Calculated properties

initially clean amorphous HfO₂ after adsorption of 7.5 HCl/nm², reaction HCl(g) → HCl(surface, split or whole), 1.20 nm² slab cell by RPBE//r²SCAN+rVV10 (remark: not checked against measurements; a rebuilt layer, which a real surface needn't reach; one patch of a glass that a learned potential made) → mean energy of reaction for building up this coverage from zero -0.76 eV, average reaction energy from 5.0 per nm² to this coverage -0.40 eV
interstitial O near the interface of SiO₂ on Si₀.₅Ge₀.₅(001) strained to Si, 0.9 Å into Si₀.₅Ge₀.₅ from interface 2, bonded to 1 Ge + 1 Si at charge 0 and to 2 Si at charge -2 by hybrid DFT (HSE06) (remark: one site in one model; its rebonding leaves an atom further out short of a bond; its depth differs with its charge) → total spin moment in charge state -1 1 μ_B, d_min of the O atom (bond to Si, q = -1) 1.649 angstrom, IAO charge of the O atom, charge state -1 -0.94 e, maximum on-site spin moment from Hirshfeld partitioning, on Ge, charge state -1 0.26 μ_B
HCOOH adsorbed on the Rh(211) surface with 1.7 preadsorbed acetylacetonate ligands per nm², 1.78 nm² cell, acac: acetylacetonate by rev-vdW-DF2 → shortest adsorbate-to-substrate O–Rh bond distance 2.13 angstrom, longest O–C bond in the adsorbed species 1.31 angstrom, intra-adsorbate C–H bond length 1.10 angstrom, intra-adsorbate O–H bond length 1.02 angstrom
beta-gallium oxide in C2/m, Bi_Ga, defect charge +1, S = 1/2, Ga position (6 × O, d_avg = 2.00 Å), ~Cs point symmetry by PBEsol on HSE06 geometries → summed spin population Σρ(Bi) 0.19 electrons, summed spin population Σρ(Ga) 0.06 electrons, summed spin population Σρ(O) 0.75 electrons
anatase TiO₂:Ta (I41/amd) with Ta_Ti on 3.12% of Ti sites, 9.1×10²⁰ cm⁻³, periodically repeated neutral dopants, lattice constants fixed at the undoped r2SCAN values, no SOC by LAK on r²SCAN geometries (remark: the same calculation in HSE06 missed its lab check) → optical effective mass m*_opt from rigidly filling the undoped host's conduction band with as many electrons 0.905 m_e, bare plasma frequency ωp of the pristine host under rigid-band n-type doping to the same carrier density 1.18 eV
one H sitting in an O vacancy of amorphous Sn-Zn oxide having Sn:Zn = 1:1, Sn–H configuration (1.78 Å), 2.56 Å between H and the closest O, charge state q = 0 by DFT (r2SCAN) (remark: a learned potential made the glass) → net Bader charge of H -0.42 e
the fourth intermediate in the aqueous cleavage of the Si-N bond of SiF3-NHSiH3 (a cluster model of silicon nitride) by acid hydrolysis with H3O⁺, 2 further explicit waters, etchant at 1 mol/L, associative path; at this point: adduct by ωB97M-V/SMD//B3LYP-D4 → Si-N WBO (bond to leaving group) 0.46, partial charge on the central Si from IAO population analysis 2.02 e, intrinsic atomic orbital (IAO) charge of the departing nitrogen -0.95 e, WBI(Si–O, new bond) 0.68
HF₂⁻-mediated Si–O bond scission in the SiO₂ model cluster Si(OH)₃-OSi(OH)F₂ in water, associative pathway, 3 additional explicit waters, etchant concentration 1 mol/L by r²SCAN-D4/SMD//B3LYP-D4 (remark: this method missed its lab check) → complexation free energy at 25 °C (reactant complex minus separated reactants) -22.2 kJ/mol
atomic H on the TiN(100) surface, 1.4 H/nm², most stable site by rev-vdW-DF2 (remark: run without spin, though it may be magnetic) → lowest of three vibrational eigenfrequencies with only the H atom free to move 460 cm-1, vibrational wavenumber of H in the frozen host (intermediate mode of three) 470 cm-1, frozen-host frequency of the hardest of the three vibrational modes of the hydrogen atom 1469 cm-1
cubic yttrium oxide in Ia-3, Al_Y, charge +2, spin 1, on the Y site with 6 O at a mean 2.28 Å, about C2 symmetry, nucleus: Y with 6 O at 2.21 to 2.37 Å, 2.32 Å from the atom with the most spin, mean of 2 alike by hybrid DFT (HSE06) (remark: the isotropic part lacks core polarization) → ⁸⁹Y hyperfine A-tensor eigenvalue of smallest magnitude 2.81 MHz, ⁸⁹Y HFC principal value (middle in magnitude) 2.95 MHz, ⁸⁹Y principal hyperfine coupling constant (largest in magnitude) 3.05 MHz
Sn-doped InAs (F-43m, 6.25% of As sites substituted, 1.1×10²¹ cm⁻³), periodic impurity array (q = 0), undoped r2SCAN+rVV10 latt. params., w/o SOC by DFT (r2SCAN) (remark: not checked against measurements; the mass is rough, as the band is strongly mixed) → band velocity at the Fermi surface normalized to the undoped band's (corrected for the dopant array's band folding) 1.03
gas-phase oxidative addition of H₂O to RhCl₃ to form RhH(OH)Cl₃ by r²SCAN-D4//ωB97X-D3(BJ) (remark: the same calculation in ωB97M-V missed its lab check on transition metals' reaction enthalpies; a ground state's spin is unsure; a species has a lower, rearranged form) → reaction enthalpy ΔHr (298 K) 19.8 kJ/mol